Compound	Symmetry	Functional	Result
monoclinic TaI3Br	C2/m	HSE	calculated least direct gap 1.19 eV; calculated band gap with spin-orbit coupling 1.04 eV; density 5.21 g/cm³; energy above competing phases 49 meV/atom
rhombohedral ordered Sr0.5Ca0.5O2	R-3	HSE	calculated least direct gap 5.31 eV